Ru2B (P-3m1), (0001) surface by DFT-r2SCAN -> electron work function 4.93 eV
CoSn-type PbRh(20$\bar{2}$1) surface by r2SCAN+rVV10 -> electron work function 4.36 eV
A15 Mo$_{3}$Sn(211) surface (Pm$\bar{3}$n, cubic) by DFT-r2SCAN -> electron work function 4.30 eV
Cd2Zn (P-3m1), (10-10) surface by r2SCAN+rVV10 -> electron work function 4.03 eV
N$_{6}$ScTi$_{4}$(130) surface (Cmcm, orthorhombic) by DFT-r2SCAN -> electron work function 3.19 eV
Sb$_{8}$Te(10$\bar{1}$2) surface (P$\bar{3}$m1, trigonal) by r2SCAN+D4 -> electron work function 4.56 eV
Au$_{2}$Mn$_{3}$Pt$_{7}$(010) surface (C222$_{1}$, orthorhombic) by DFT-r2SCAN -> electron work function 5.11 eV
N$_{4}$Ti$_{3}$(010) surface (Cmmm, orthorhombic) by DFT-r2SCAN -> electron work function 5.25 eV
Be$_{3}$GaTi$_{2}$(21$\bar{3}$0) surface (P6$_{3}$/mmc, hexagonal) by DFT-r2SCAN -> electron work function 4.24 eV
AlFe$_{3}$Sb$_{3}$Ti$_{3}$(110) surface (Imm2, orthorhombic), spin polarisation off by DFT-r2SCAN -> electron work function 3.91 eV
Mn$_{2}$TiV$_{2}$(110) surface (I4/mmm, tetragonal) by DFT-r2SCAN -> electron work function 4.44 eV
Fe$_{3}$PdZr$_{2}$(01$\bar{1}$5) surface (R$\bar{3}$m, rhombohedral) by DFT-r2SCAN -> electron work function 3.94 eV
Ba$_{4}$O$_{19}$Pt$_{6}$(100) surface (I23, cubic) by DFT-r2SCAN -> electron work function 5.49 eV
N$_{4}$Sc$_{4}$Zr(310) surface (I4/m, tetragonal) by DFT-r2SCAN -> electron work function 2.52 eV
BNO$_{3}$PtSr$_{4}$(111) surface (P4/nmm, tetragonal) by r2SCAN+rVV10 -> electron work function 2.09 eV
CrFe$_{2}$(11$\bar{2}$0) surface (P$\bar{3}$m1, trigonal) by DFT-r2SCAN -> electron work function 4.58 eV
IrKPtSi$_{2}$(001) surface (I$\bar{4}$m2, tetragonal) by DFT-r2SCAN -> electron work function 1.85 eV
B$_{20}$Er$_{3}$Ho$_{3}$Ta$_{4}$(0001) surface (P6/mmm, hexagonal) by r2SCAN+rVV10 -> electron work function 3.51 eV
As$_{8}$Pt$_{9}$(110) surface (Fm$\bar{3}$m, cubic) by r2SCAN+rVV10 -> electron work function 4.85 eV
1T-SiTe$_{2}$(01$\bar{1}$3) surface (P$\bar{3}$m1, trigonal) by r2SCAN+D4 -> electron work function 4.89 eV
Pt$_{3}$W(0001) surface (R$\bar{3}$m, rhombohedral) by DFT-r2SCAN -> electron work function 5.74 eV
Be$_{2}$Ni$_{5}$Ta(113) surface (P4/mmm, tetragonal), spin polarisation off by DFT-r2SCAN -> electron work function 4.79 eV
BaIr$_{2}$P$_{2}$(10$\bar{1}$2) surface (P3$_{2}$21, trigonal) by DFT-r2SCAN -> electron work function 4.01 eV
AlN$_{4}$RbTi$_{2}$(0001) surface (R$\bar{3}$m, rhombohedral) by r2SCAN+rVV10 -> electron work function 2.18 eV